Simulation summary

crystal	case	functional	remark	quadrupole coupling C_Q of ¹⁷O [MHz]
amorphous InGaZnO$_{4}$ quenched at 3 K/ps	O atom (bonded to 1 Ga and 2 Zn; 3.80 Å from the defect) at interstitial H (charge -1; as a hydroxyl; nearest metals Ga at 2.6 Å, Ga at 2.6 Å, Zn at 3.1 Å, Zn at 3.1 Å and Zn at 3.2 Å)	HSE06 on r2SCAN geometries	such values missed their lab check; a learned potential made the glass; metals trap two of the electrons, and in HSE06 such forms are almost never as stable as charge +1; includes a lasting rearrangement of the glass	5.59